Calculated properties

Formula, Symmetry, System, Functional, Result
ordered ZnS0.8Te0.2, "P3m1, #156", "ε_[1-100] = -2%, uniaxial", Stillinger-Weber (force field), wavenumber of the lowest-lying optical phonon at the Brillouin zone centre (negative if imaginary) 23.53 1/cm
Hg2SnPbAs4, I-42m, -, SevenNet-0 (machine-learned potential), wavenumber of the lowest-lying optical phonon at the Brillouin zone centre (negative if imaginary) 16.96 1/cm
Zr2MoAu, Fm-3m, +1% biaxial strain in the (001) plane, MS-PBEl, "near-Fermi-level density of states (DOS, window half-width ≈ 0.2 eV) 0.796 states/eV per atom; average band velocity magnitude at E_F 4.054 10⁵ m/s; strain-induced change in total energy 1.913 meV per atom; average in-plane stress (tensile positive) 1.773 GPa"
PdAuAgIn, "I-4m2, #119", "(100) biaxial strain, ε = -2.4%", DFT-HSE06, volume 17.3 Å^3/atom